Simulation summary

DFT-PBEsol gives the substitutionally Mg-doped Σ5 (210)[001] symmetric tilt GB in fcc Cu (one Mg atom per 0.14 nm² of boundary, pulled along its normal at 0 K with the lateral lattice held, 30-site bicrystal 3.6 Å across at its narrowest with boundaries 12 Å apart, strain counted from the clean bicrystal's length, tension positive) a normal stress at 18% elongation of 13.4 GPa, a normal stress at 18.75% elongation of 13.4 GPa, a normal stress at 19.5% elongation of 13.3 GPa and a normal stress at 21% elongation of 13.2 GPa.